Computed values

hexagonal CuYbSi [P6₃/mmc] by r²SCAN → real dielectric function ε1(633 nm) -13, ε″(633 nm) 12
orthorhombic Pt₆Ni₅Nb [Cmmm] by r²SCAN → net magnetization 0.33 T, spin polarization of the density of states at the Fermi level -56 %
TaNbW [Cmcm] by r²SCAN → DOS at EF with SOC 0.94 per eV per atom, cohesive energy per atom with spin-orbit coupling (SOC) 7.20 eV atom⁻¹
tetragonal InAuI₄ [I4̄] by r²SCAN+rVV10 shifted to the HSE06 gap → long-wavelength refractive index 2.28, high-frequency dielectric constant 5.19, real part of the complex refractive index at 589 nm 2.48, birefringence in the long-wavelength limit 0.004, birefringence value (Δn) at λ = 589 nm 0.016, direct absorption onset at α = 1 μm⁻¹ 2.41 eV
orthorhombic AcTeBr [Pnma] by HSE06 → theoretical E_gap 1.73 eV
monoclinic Ga₁₇Zn₁₁Cu [Cm] by r²SCAN → DOS at the Fermi level 0.27 per eV per atom
monoclinic WVCa₂O₆ [P2₁/c] by r²SCAN+U → pressure coefficient of the band gap dE_g/dP -19.7 meV/GPa, theoretical slope of Eg versus the natural logarithm of volume 3.11 eV, theoretical change in the smallest direct energy gap per unit volumetric strain 3.80 eV, log-log slope of magnetic moment versus volume 0.38, bulk modulus of elasticity 158 GPa
orthorhombic TaMg₂N₃ [Cmc2₁] by r²SCAN → cohesive energy per atom with spin-orbit coupling (SOC) 5.49 eV atom⁻¹
tetragonal PtTiHf₂N [P4/mmm] by r²SCAN → E_f -1.28 eV atom⁻¹
monoclinic TiAs₂Te₆ [C2/m] by r²SCAN+rVV10 → Te 5s orbital occupancy per atom 1.9, occupied Te 5s band center relative to the Fermi level -10.82 eV, Te 5p orbital occupancy per atom 4.2, occupied Te 5p band center relative to the Fermi level -2.43 eV
orthorhombic Cr₃MoB₄ [Imm2] by r²SCAN → Mo 4d orbital occupancy per atom 5.1, occupied Mo 4d band center relative to the Fermi level -3.94 eV, Cr 3d orbital occupancy per atom 5.1, occupied Cr 3d band center relative to the Fermi level -2.77 eV, B 2p orbital occupancy per atom 2.5, occupied B 2p band center relative to the Fermi level -5.29 eV
BaPtCl4 [I-4m2] by r²SCAN+rVV10 → hole effective mass mh* in the (001) plane 14 m0, hole effective mass along the c axis 4.3 m0